DFT results

## RhZr4Ge [#97], Nb replacing Zr, 1/16 substitution
r2SCAN meta-GGA results
substitutional energy: 0.58 eV

## Al3Pt2 [#164], Ru replacing Pt, 1/18 substitution
OFR2 results
remark: doubtful: it includes the strain energy of another functional's geometry
substitutional energy: 1.30 eV

## K3N [P63/mcm], P substituting for N, 1 in 6
DFT (PBEsol) results
substitutional energy: -1.75 eV

## AlTa2 [#141], W replacing Ta (next to 6 Al and 6 Ta), 1/16 substitution
r2SCAN meta-GGA results
substitutional energy: 0.69 eV

## Cu2Ca2Sr [#127], Y replacing Sr, 1/6 substitution
r2SCAN+SOC results
remark: doubtful: it includes the strain energy of another functional's geometry
substitutional energy: -0.26 eV

## AlGaS3 [#155], Se replacing S (site 1 of 2), 1/24 substitution
PET-OMat-S (machine-learned potential) results
substitutional energy: 0.41 eV

## zinc blende MgSe [#216], Hf replacing Mg, 1/27 substitution
HSE06 hybrid DFT results
remark: doubtful: it includes the strain energy of another functional's geometry
substitutional energy: 3.11 eV

## cubic AlSb, Nb replacing Al, 1/16 substitution
r2SCAN meta-GGA results
substitutional energy: 2.13 eV

## C11b Cr2Al [I4/mmm], Nb substituting for Al, 1 in 9
DFT (PBEsol) results
substitutional energy: 0.62 eV

## stannite Cu2ZnGeS4 [I-42m], Mo substituting for Cu, 1 in 10
PET-OMat-S (machine-learned potential) results
substitutional energy: 2.38 eV

## MoNb2Se2Te4 [#156], P replacing Se (site 1 of 2), 1/8 substitution
r2SCAN+rVV10 results
remark: doubtful: the cells may differ in a second way, such as a distortion that only some of them made, so their differences needn't come from the stated change
substitutional energy: 1.08 eV

## W3Ti2N5 [#187], O replacing N (site 2 of 3), 1/20 substitution
MS-PBEl results
remark: doubtful: it includes the strain energy of another functional's geometry
substitutional energy: -0.38 eV